Calculated properties

We ran r²SCAN shifted to the HSE06 gap on Sr2YNbO6 (space group C2/m) and found that its nb(589 nm) is 2.04, its RI at 589 nm (vibration direction 5° from a) is 2.05 and its refractive index approximately perpendicular to (001) at a wavelength of 589 nm is 2.06.
When BiSnF5 (space group C2/c) is calculated with r²SCAN shifted to the HSE06 gap, the nb(589 nm) is 1.74, the RI at 589 nm (vibration direction 13° from a) is 1.76 and the refractive index at 589 nm at 32° to the c axis is 1.80.
When NdB3O6 (space group C2/c) is calculated with r²SCAN shifted to the HSE06 gap, the refractive index at 589 nm at 13° to the c axis is 1.70, the RI at 589 nm (vibration direction 49° from a) is 1.77 and the nb(589 nm) is 1.78. In experiments on it, the refractive index is 1.78 (at 589 nm, middle principal value).
When C22H30N4O6 (space group P-1) is calculated with r²SCAN+rVV10 shifted to the HSE06 gap, the refractive index at 589 nm at 46° to the c axis is 1.55, the n(589 nm, E nearly ⊥ ac) is 1.85 and the RI at 589 nm (vibration direction 32° from a) is 2.61.
We ran r²SCAN shifted to the HSE06 gap on NiVKAs2 (space group I-4m2) and found that its ordinary index no at 589 nm (E ⊥ c) is 3.10 and its real part of the refractive index for E ∥ c at 589 nm is 2.58.
When KCrUO9N (space group P21/c) is calculated with r²SCAN shifted to the HSE06 gap, the RI at 589 nm (vibration direction 21° from a) is 1.88, the nb(589 nm) is 1.90 and the refractive index at 589 nm at 14° to the c axis is 1.93.
We ran r²SCAN+rVV10 shifted to the HSE06 gap on GdAtBr2 (space group C2/m) and found that its refractive index at 589 nm at 35° to the c axis is 1.93, its RI at 589 nm (vibration direction 49° from a) is 2.02 and its nb(589 nm) is 2.04.
When FeNa2IO6 (space group P21/c) is calculated with r²SCAN shifted to the HSE06 gap, the index of refraction along a at a wavelength of 589 nm is 2.18, the nb(589 nm) is 2.20 and the RI (λ = 589 nm, ⊥ ab plane) is 2.24.
We ran r²SCAN+rVV10 shifted to the HSE06 gap on TlF (space group P4/nmm) and found that its ordinary index no at 589 nm (E ⊥ c) is 2.25 and its real part of the refractive index for E ∥ c at 589 nm is 2.20. In the lab, TlF (Pbcm) shows a refractive index of 2.055 (at 589 nm).
We ran r²SCAN shifted to the HSE06 gap on LuScO3 (space group P63/mmc) and found that its ordinary index no at 589 nm (E ⊥ c) is 1.97 and its real part of the refractive index for E ∥ c at 589 nm is 1.96.
We ran r²SCAN+rVV10 shifted to the HSE06 gap on NpZn2RbBr8 (space group R-3) and found that its ordinary index no at 589 nm (E ⊥ c) is 1.83 and its real part of the refractive index for E ∥ c at 589 nm is 1.86.
When SnGeTe2 (space group Pnma) is calculated with r²SCAN+rVV10 shifted to the HSE06 gap, the index of refraction along a at a wavelength of 589 nm is 6.10, the nb(589 nm) is 4.19 and the real part of the refractive index for E ∥ c at 589 nm is 4.31.
We ran r²SCAN shifted to the HSE06 gap on MgCuO2 (space group P21/m) and found that its RI at 589 nm (vibration direction 37° from a) is 1.83, its refractive index at 589 nm at 30° to the c axis is 2.28 and its nb(589 nm) is 2.33.
We ran r²SCAN shifted to the HSE06 gap on Pu2CsO8 (space group P1) and found that its RI at 589 nm (vibration direction 38° from a) is 1.81, its index of refraction at 589 nm along a principal axis tilted 10° from b is 2.09 and its refractive index at 589 nm at 22° to the c axis is 2.64.
When AgO4F (space group C2/m) is calculated with r²SCAN+rVV10 shifted to the HSE06 gap, the RI at 589 nm (vibration direction 33° from a) is 1.95, the nb(589 nm) is 2.02 and the refractive index at 589 nm at 48° to the c axis is 2.33.
We ran r²SCAN+rVV10 shifted to the HSE06 gap on BeSrKCl5 (space group C2/c) and found that its RI at 589 nm (vibration direction 10° from a) is 1.61, its refractive index at 589 nm at 13° to the c axis is 1.62 and its nb(589 nm) is 1.63.